Computed values

When Ti(Ga)⁰ in Ga₂InTi₅ (space group I4/mcm) (32-atom host supercell, chemical potentials taken from the elemental phases) is calculated with optPBE-vdW (remark: doubtful: it includes the strain energy of another functional's geometry), the formation energy is 1.14 eV.
When Au(Mg)⁰ (next to 2 Au, 4 Mg and 6 Pt) in AuMg₆Pt₅ (space group P2/m) (24 atoms per supercell) is calculated with r²SCAN+rVV10, the density of states within about 0.4 eV of the Fermi level is 0.224 states/eV per atom.
When V substituting for Pd in pyrite-type PdN2 (space group Pa-3) (1 in 16) is calculated with MS0 (remark: doubtful: it includes the strain energy of another functional's geometry), the substitution energy is -2.11 eV.
We ran r2SCAN on a (112̄0) slab of MgTi₅ (space group P6̄m2) (thickness t = 8.8 Å) and found that its density of states within about 0.2 eV of the Fermi level is 1.045 states/eV per atom.